## BiGaZrO5 [C2]
r2SCAN+rVV10 results
mass density: 7.32 g/cm^3
cohesive energy: 5.72 eV per atom

## Au2GaSi2 [P2_1/m]
r2SCAN results
mass density: 8.98 g/cm^3
E_hull (compound itself excluded from the hull): 18 meV/atom
cohesive energy: 3.88 eV per atom
density of states at the Fermi level: 0.21 per eV per atom

## MnFe2IrO6 [Ibca]
r2SCAN+U results
mass density: 7.06 g/cm^3
E_hull (compound itself excluded from the hull): 68 meV/atom

## Y2Fe3RhGe4 [Ibam]
r2SCAN results
mass density: 7.25 g/cm^3
E_hull (compound itself excluded from the hull): 46 meV/atom
cohesive energy: 4.87 eV per atom
density of states at the Fermi level: 0.55 per eV per atom

## Co2VO5 [Cc]
r2SCAN+U results
mass density: 5.06 g/cm^3
E_hull (compound itself excluded from the hull): 101 meV/atom

## OsNbO4 [I4_1/a]
r2SCAN results
mass density: 8.59 g/cm^3
E_hull (compound itself excluded from the hull): 58 meV/atom
cohesive energy: 6.34 eV per atom
density of states at the Fermi level: 0.06 per eV per atom

## Cu3NbO4 [I-42m]
r2SCAN results
mass density: 5.83 g/cm^3
E_hull (compound itself excluded from the hull): 209 meV/atom
density of states at the Fermi level: 0.04 per eV per atom

## CoGaB [P2/c]
r2SCAN results
mass density: 6.98 g/cm^3
E_hull (compound itself excluded from the hull): 76 meV/atom
cohesive energy: 4.72 eV per atom
density of states at the Fermi level: 0.26 per eV per atom

## InGe2Sb [I-42d]
r2SCAN+rVV10 results
mass density: 5.49 g/cm^3
E_hull (compound itself excluded from the hull): 177 meV/atom
cohesive energy: 3.31 eV per atom
density of states at the Fermi level: 0.01 per eV per atom

## Rb4Ba6Ni5Ir5O30 [P-3m1]
r2SCAN results
mass density: 7.11 g/cm^3
E_hull (compound itself excluded from the hull): 24 meV/atom
cohesive energy: 4.80 eV per atom

## L10 NiPd
PBEsol results
mass density: 10.87 g/cm^3
E_hull (compound itself excluded from the hull): 38 meV/atom
density of states at the Fermi level: 1.69 per eV per atom

## GeTaN3 [Pmn2_1]
r2SCAN results
mass density: 8.01 g/cm^3
E_hull (compound itself excluded from the hull): 61 meV/atom
cohesive energy: 5.94 eV per atom

## Cu3GaO3 [C2/m]
r2SCAN results
mass density: 6.68 g/cm^3
E_hull (compound itself excluded from the hull): 61 meV/atom
cohesive energy: 4.31 eV per atom
density of states at the Fermi level: 0.19 per eV per atom

## Bi2IrO5 [P1]
r2SCAN+rVV10 results
mass density: 10.56 g/cm^3
E_hull (compound itself excluded from the hull): 45 meV/atom
cohesive energy: 4.54 eV per atom
density of states at the Fermi level: 0.28 per eV per atom

## LiNbO3-type gallium ferrite
r2SCAN+U results
mass density: 5.81 g/cm^3
measured: FeGaO3 (orthorhombic, Pna21): density 5.53 g/cm³ (single crystal, X-ray density, Ga(2-x)Fe(x)O3 with x near 1, X-ray diffraction)

## Cs4BiCu6SbF22 [Pm]
r2SCAN+U results
mass density: 4.85 g/cm^3
E_hull (compound itself excluded from the hull): 26 meV/atom

## Hg3AsSe4Br [P63mc]
r2SCAN+rVV10 results
mass density: 7.22 g/cm^3
E_hull (compound itself excluded from the hull): -6 meV/atom
cohesive energy: 2.25 eV per atom

## FeV(BO3)2 [P312]
r2SCAN+U results
mass density: 4.07 g/cm^3
E_hull (compound itself excluded from the hull): 72 meV/atom

## Ru7C [P-6m2], ISPIN = 1
r2SCAN results
mass density: 11.86 g/cm^3
cohesive energy: 6.31 eV per atom
density of states at the Fermi level: 0.808 per eV per atom

## aluminum phosphate [I-4]
r2SCAN+rVV10 results
mass density: 2.28 g/cm^3
E_hull (compound itself excluded from the hull): 21 meV/atom
cohesive energy: 5.98 eV per atom
measured: AlPO4 (phase not stated): density 2.59 g/cm³ (288 to 298 K)

## SbSiSe4 [R-3m]
r2SCAN+rVV10 results
mass density: 5.35 g/cm^3
E_hull (compound itself excluded from the hull): 139 meV/atom
cohesive energy: 3.30 eV per atom
density of states at the Fermi level: 0.31 per eV per atom

## CoNb2Mo2S8 [Imm2]
r2SCAN+rVV10 results
mass density: 4.87 g/cm^3
cohesive energy: 5.24 eV per atom

## CuIn2GeO6 [P2_1/c]
r2SCAN results
mass density: 6.69 g/cm^3
E_hull (compound itself excluded from the hull): 21 meV/atom
cohesive energy: 4.57 eV per atom

## MgAlPO [Pca2_1]
r2SCAN+rVV10 results
mass density: 2.61 g/cm^3
E_hull (compound itself excluded from the hull): 117 meV/atom
cohesive energy: 4.75 eV per atom